Calculated properties

D03 triiron silicide, (210) surface; DFT-r2SCAN; surface energy γ 2.26 J/m^2
monoclinic Pd3RaP2 in C2/m, No. 12, (100) surface; DFT-r2SCAN; surface energy γ 0.71 J/m^2
CNS2F5 in P-1, (11-1) surface; r²SCAN+rVV10; surface energy γ 0.13 J/m^2
orthorhombic InSrI3 in Cmcm, No. 63, (021) surface; r²SCAN+rVV10 (remark: perhaps lowered by a distortion); surface energy γ 0.22 J/m^2
tetragonal BiIn2P in I-42d, No. 122, (102) surface; r²SCAN+rVV10; surface energy γ 0.58 J/m^2
MnCo3Si4 in R3, (3-1-21) surface; DFT-r2SCAN; surface energy γ 2.04 J/m^2
tetragonal AlMn2 in I4/mmm, No. 139, (110) surface; DFT-r2SCAN; surface energy γ 1.60 J/m^2
Cu3Au-type Ir3Zr, (211) surface; DFT-r2SCAN; surface energy γ 2.95 J/m^2